{"compound": "Li2ZnBr2I2", "space_group": "P1", "method": "r2SCAN meta-GGA", "mean electron effective mass [m_e]": 0.42}
{"compound": "cassiterite (stannic oxide)", "system": "(100) biaxial strain, ε = -2.25%", "method": "DFT-LDA", "mean electron effective mass [m_e]": 0.21, "expt.": "unstrained SnO2 (P42/mnm): electron mass 0.3 m_e (density-of-states)"}
{"compound": "C₂Cl₄N₃P", "space_group": "#63", "system": "uniaxial strain ∥ [001]: -1%", "method": "DFT-LDA", "remark": "doubtful", "mean electron effective mass [m_e]": 6.00}
{"compound": "Ba₂Sr₄N₃H₃", "space_group": "#12", "system": "(010) biaxial strain, ε = +1.5%", "method": "r2SCAN+rVV10", "mean electron effective mass [m_e]": 0.59}
{"compound": "C2H8BrN", "space_group": "C2/m", "system": "on the lattice of C2H8IN", "method": "rVV10", "mean electron effective mass [m_e]": 0.90}
{"compound": "Hf₂Sn₃S₄Se₆", "space_group": "#156", "method": "r2SCAN+D3(BJ)", "mean electron effective mass [m_e]": 0.51}
{"compound": "RbNaCu₂H₄", "space_group": "#216", "method": "HSE06 hybrid DFT", "mean electron effective mass [m_e]": 0.57}
{"compound": "BaSr₂AlO₄F", "space_group": "#140", "system": "(110) biaxial strain, ε = -0.8%", "method": "GGA-PBEsol", "remark": "doubtful", "mean electron effective mass [m_e]": 1.24}
{"compound": "Pb₃SSe₂", "space_group": "#15", "method": "r2SCAN meta-GGA", "remark": "doubtful", "mean electron effective mass [m_e]": 0.16}
{"compound": "MgCdZn₂S₄", "space_group": "#121", "method": "HSE06 hybrid DFT", "mean electron effective mass [m_e]": 0.21}
{"compound": "GaSbSe", "space_group": "#8", "system": "pressurized to 2 GPa", "method": "rev-vdW-DF2", "mean electron effective mass [m_e]": 0.55}
{"compound": "Cs₂UO₂Cl₄ (cesium uranyl tetrachloride)", "space_group": "#12", "system": "(001) biaxial strain, ε = +0.75%", "method": "LDA+U", "remark": "doubtful", "mean electron effective mass [m_e]": 8.22}
{"compound": "Pb₄SSe₂Te", "space_group": "#12", "method": "rev-vdW-DF2", "remark": "doubtful", "mean electron effective mass [m_e]": 0.12}
{"compound": "Hf2GeSiO8", "space_group": "I-4", "system": "+1.5% biaxial strain in the (001) plane", "method": "GGA-PBEsol", "mean electron effective mass [m_e]": 1.25}
{"compound": "SiH₄ (monosilane)", "space_group": "#217", "system": "-2.4% biaxial (111) strain at constant perpendicular cell length", "method": "r2SCAN+D3(BJ)", "remark": "doubtful", "mean electron effective mass [m_e]": 0.81}
{"compound": "CsRbK2Sr4Bi4", "space_group": "I4mm", "system": "+1.6% biaxial strain in the (001) plane", "method": "GLLB-SC", "mean electron effective mass [m_e]": 0.21}